Ba5Hf2N6 (P-1, No. 2); r2SCAN shifted to the HSE06 gap; refractive index at 589 nm (at 48° from c): 2.59; refractive index at 589 nm (at 8° from b): 2.64; refractive index at 589 nm (at 37° from a): 2.70
rhombohedral antimony telluride; r2SCAN+rVV10 shifted to the HSE06 gap; refractive index at 589 nm (across c): 4.75; refractive index at 589 nm (along c): 6.90; vs expt.: refractive index 9 (trigonal)
RbBa2MnCl8 (P-1); r2SCAN+U+rVV10 shifted to the HSE06 gap; refractive index at 589 nm (at 29° from b): 1.67; refractive index at 589 nm (at 34° from c): 1.91; refractive index at 589 nm (at 26° from a): 2.37
FeSnSbO6 (P-31c); r2SCAN+U shifted to the HSE06 gap; refractive index at 589 nm (across c): 2.16; refractive index at 589 nm (along c): 2.12